Rh(Me-amd)(CO)2 adsorbed on Rh(111) precovered with 10.2 Si per nm², 1.57 nm² cell, Me-amd: N,N'-dimethylacetamidinate by rev-vdW-DF2 (remark: this method missed its lab check on clean surfaces; the surface itself rearranges) -> E$_{ad}$ (negative = bound) -3.46 eV
Zr(NEtMe)4 adsorbed on bare rutile SnO2(110), non-dissociative adsorption, θ = 0.58 nm⁻² by RPBE-D3//r²SCAN+rVV10 (remark: not checked against measurements; the gap nearly closes, so it's sensitive to the cell and method; depends on the slab's thickness; at best metastable, as a reacted form is lower in r2SCAN+rVV10) -> energy of adsorption, negative when adsorption is favorable -2.71 eV
O$_2$ adsorbed on Ru(0001) with a precoverage of 2.9 PF$_3$ nm⁻², 1.02 nm² of surface per periodic cell by r²SCAN+rVV10//rev-vdW-DF2 (remark: the same calculation in rev-vdW-DF2 missed its lab check on clean surfaces; an adsorbed state may be short-lived) -> E$_{ad}$ (negative = bound) -2.18 eV
DMAS/bare GaP(110), non-dissociative adsorption, θ = 0.80 nm⁻² by r²SCAN+rVV10 (remark: this method missed its lab check) -> energy of adsorption, negative when adsorption is favorable -1.02 eV
Ta(NtBu)(NEt2)3 adsorbed on bare In0.5Ga0.5As(110), non-dissociative adsorption, θ = 0.51 nm⁻² by HSE06-D3//r²SCAN+rVV10 (remark: the same calculation in r2SCAN+rVV10 missed its lab check; the alloy is an ordered stand-in) -> energy of adsorption, negative when adsorption is favorable -1.82 eV
cyclo[C(CH2CH3)CH2CH2CH2CH] adsorbed on Al-terminated Ni2Al3(10-11) by RPBE//rev-vdW-DF2 (remark: the same calculation in rev-vdW-DF2 missed its lab check) -> E$_{ad}$ (negative = bound) -0.39 eV, E$_f$ (vs. CH$_4$(g), H$_2$(g)) 6.41 eV
Co(acac)3 adsorbed on Co/Si-terminated CoSi(100) precovered with 1.3 acac per nm², 1.56 nm² cell, acac: acetylacetonate by r²SCAN+rVV10//rev-vdW-DF2 (remark: the same calculation in rev-vdW-DF2 missed its lab check on clean surfaces; the slab's lower magnetic state isn't used) -> E$_{ad}$ (negative = bound) -1.05 eV
atomic I on Si-terminated tetragonal MoSi$_2$(112) with 2.4 (CH$_3$)$_3$CN per nm² preadsorbed, 1.65 nm² of surface per periodic cell by rev-vdW-DF2 (remark: this method missed its lab check on clean surfaces) -> E$_{ad}$ (negative = bound) -2.52 eV
HfCpCl3 adsorbed on Si-terminated HfSi(210) (axes b < c < a) by RPBE//rev-vdW-DF2 (remark: the same calculation in rev-vdW-DF2 missed its lab check) -> E$_{ad}$ (negative = bound) -0.47 eV, E$_{form}$ using solid Hf and CH$_4$, HCl and H$_2$ gases as references 0.79 eV
ZrCl4 adsorbed on Si(111), with one F on each top Si atom, coverage 0.87 per nm², intact by ωB97M-V//r²SCAN+rVV10 (remark: not checked against measurements; an idealized termination; at best metastable, as a reacted form is lower in r2SCAN+rVV10) -> energy of adsorption, negative when adsorption is favorable -0.39 eV
CO-precovered (3.6 nm⁻²), Si-terminated CoSi$_2$(111) with adsorbed SiH$_2$I$_2$, 1.12 nm² of surface per periodic cell by optB88-vdW//rev-vdW-DF2 (remark: the same calculation in rev-vdW-DF2 missed its lab check on clean surfaces) -> E$_{ad}$ (negative = bound) -0.74 eV, adsorption energy relative to that on the clean surface (positive = destabilized) -0.11 eV
amorphous Ta$_2$O$_5$ bearing 4.7 OH per nm², with adsorbed BCl$_3$, non-dissociative adsorption, θ = 0.79 nm⁻² by ωB97M-V//r²SCAN+rVV10 (remark: not checked against measurements; one small patch, and a learned potential made the glass; the surface is metastable, as it has a lower form) -> energy of adsorption, negative when adsorption is favorable -1.66 eV
MoO$_2$Cl$_2$ on the bare surface of amorphous HfO$_2$, non-dissociative adsorption, θ = 0.84 nm⁻² by RPBE-D3//r²SCAN+rVV10 (remark: not checked against measurements; one small patch, and a learned potential made the glass) -> energy of adsorption, negative when adsorption is favorable -2.38 eV
Mo(CO)6/α-cristobalite SiO2(101) with 4.9 F nm⁻², coverage 0.61 per nm², intact by ωB97M-V//r²SCAN+rVV10 (remark: not checked against measurements) -> energy of adsorption, negative when adsorption is favorable -0.53 eV
Hf(NMe2)4 adsorbed on bare tetragonal SrTiO3(001), TiO2-ended, non-dissociative adsorption, θ = 0.83 nm⁻² by RPBE-D3//r²SCAN+rVV10 (remark: not checked against measurements; partly dissociated, with a bond stretched by over 18%; the real surface's reconstruction is left out; at best metastable, as a reacted form is lower in r2SCAN+rVV10; a bond of the surface opens) -> energy of adsorption, negative when adsorption is favorable -3.74 eV
CH$_3$-precovered (5.2 nm⁻²), Si-terminated NiSi$_2$(111) with adsorbed Ni(CH$_2$CHCH$_2$)$_2$, 1.15 nm² of surface per periodic cell by r²SCAN+rVV10//rev-vdW-DF2 (remark: the same calculation in rev-vdW-DF2 missed its lab check on clean surfaces) -> E$_{ad}$ (negative = bound) -1.90 eV, adsorption energy relative to that on the clean surface (positive = destabilized) 1.27 eV
Rh(CH$_2$CHCH$_2$)(CO)$_2$ on Al/Rh-terminated RhAl(110) in the presence of preadsorbed hydrogen (7.9 × 10¹⁴ atoms/cm²), 1.01 nm² of surface per periodic cell by optB88-vdW//rev-vdW-DF2 (remark: the same calculation in rev-vdW-DF2 missed its lab check on clean surfaces) -> E$_{ad}$ (negative = bound) -2.23 eV, adsorption energy relative to that on the clean surface (positive = destabilized) 0.66 eV
Ir(C2H4)2(acac) adsorbed on Ir(211) precovered with 2.2 Si per nm², 1.82 nm² cell, acac: acetylacetonate by RPBE//rev-vdW-DF2 (remark: the same calculation in rev-vdW-DF2 missed its lab check on clean surfaces; an adsorbed state may be short-lived) -> E$_{ad}$ (negative = bound) -0.85 eV
N$_2$H$_4$ adsorbed on Mo(110) with a precoverage of 4.5 N(CH$_3$)$_2$ nm⁻², 1.12 nm² of surface per periodic cell by optB88-vdW//rev-vdW-DF2 (remark: the same calculation in rev-vdW-DF2 missed its lab check on clean surfaces; the layer rearranges into a higher form than its reference, and a lower one may exist) -> E$_{ad}$ (negative = bound) -0.81 eV, adsorption energy relative to that on the clean surface (positive = destabilized) 0.90 eV
CpH adsorbed on Al/Cu-terminated η2-CuAl(001) (axes b < c < a) by rev-vdW-DF2 (remark: this method missed its lab check) -> E$_{ad}$ (negative = bound) -1.64 eV, E$_f$ (vs. CH$_4$(g), H$_2$(g)) 4.36 eV
Ti(C$_6$H$_6$)$_2$ adsorbed on Ti$_5$Si$_3$(0001) exposing both Si and Ti atoms by rev-vdW-DF2 (remark: this method missed its lab check) -> E$_{ad}$ (negative = bound) -2.57 eV, reaction energy of formation from solid titanium, gaseous CH$_4$ and gaseous H$_2$ 10.03 eV
Pt(CH3)2(CO)2 adsorbed on Si-terminated PtSi(011) (axes b < a < c) precovered with 3.8 CH3 per nm², 1.58 nm² of surface per periodic cell by RPBE//rev-vdW-DF2 (remark: the same calculation in rev-vdW-DF2 missed its lab check on clean surfaces) -> E$_{ad}$ (negative = bound) 0.13 eV
PH$_3$ adsorbate on fluorinated MgO(111), σ(bridging F) = 13.1 nm⁻², non-dissociative adsorption, θ = 1.09 nm⁻² by ωB97M-V//r²SCAN+rVV10 (remark: not checked against measurements) -> energy of adsorption, negative when adsorption is favorable -0.15 eV
Cu(P(CH3)3)(acac) adsorbed on Al-terminated θ-CuAl2(001) precovered with 15.9 Al per nm², 1.83 nm² cell, acac: acetylacetonate by r²SCAN+rVV10//rev-vdW-DF2 (remark: the same calculation in rev-vdW-DF2 missed its lab check on clean surfaces; an adsorbed state may be short-lived) -> E$_{ad}$ (negative = bound) -3.24 eV
atomic N adsorbed on β-Si3N4(0001) with 6.0 Cl and 6.0 NH per nm², surface coverage 0.67 /nm² by ωB97M-V//r²SCAN+rVV10 (remark: not checked against measurements; at best metastable, as a reacted form is lower in r2SCAN+rVV10; a bond of the surface opens) -> energy of adsorption, negative when adsorption is favorable -0.95 eV, adsorption energy per half N$_2$ molecule consumed, free N$_2$ as reference 4.06 eV
SiF2 adsorbed on bare monoclinic ZrO2(-111), coverage 0.75 per nm², intact by RPBE-D3//r²SCAN+rVV10 (remark: not checked against measurements; electrons probably enter the slab's conduction band, so it's sensitive to the cell and method; a bond of the surface opens) -> energy of adsorption, negative when adsorption is favorable -0.95 eV
MeCpH adsorbed on Si-terminated ZrSi2(021) (axes c < a < b), MeCpH: 1-methylcyclopentadiene by optB88-vdW//rev-vdW-DF2 (remark: the same calculation in rev-vdW-DF2 missed its lab check) -> E$_{ad}$ (negative = bound) -1.47 eV, E$_f$ (vs. CH$_4$(g), H$_2$(g)) 4.98 eV
SiMe2(NMe2)2 adsorbed on bare GaAs(110), non-dissociative adsorption, θ = 0.74 nm⁻² by rev-vdW-DF2//r²SCAN+rVV10 (remark: the same calculation in r2SCAN+rVV10 missed its lab check) -> energy of adsorption, negative when adsorption is favorable -0.86 eV
CH3 adsorbed on Al-terminated γ-TiAl(110) precovered with 17.5 Al per nm², 1.37 nm² of surface per periodic cell by RPBE//rev-vdW-DF2 (remark: the same calculation in rev-vdW-DF2 missed its lab check on clean surfaces) -> E$_{ad}$ (negative = bound) -1.81 eV, adsorption energy relative to that on the clean surface (positive = destabilized) -0.24 eV
hexafluoroacetylacetone (enol) adsorbed on hydroxylated bixbyite In2O3(111), with 3.4 bridging OH per nm², non-dissociative adsorption, θ = 0.56 nm⁻² by ωB97M-V//r²SCAN+rVV10 (remark: not checked against measurements; at best metastable, as a reacted form is lower in r2SCAN+rVV10) -> energy of adsorption, negative when adsorption is favorable -1.77 eV
NH$_2$ on GaN(0001) where there are three F to every four outermost Ga atoms, non-dissociative adsorption, θ = 0.95 nm⁻² by RPBE-D3//r²SCAN+rVV10 (remark: not checked against measurements; the slab has an unscreened polarization field; a bond of the surface opens) -> energy of adsorption, negative when adsorption is favorable -1.81 eV
O$_2$/Ge(110):H, with each top-layer Ge bonded to a single H, non-dissociative adsorption, θ = 0.74 nm⁻² by r²SCAN+rVV10 (remark: not checked against measurements; at best metastable, as a reacted form is lower in r2SCAN+rVV10) -> energy of adsorption, negative when adsorption is favorable -0.10 eV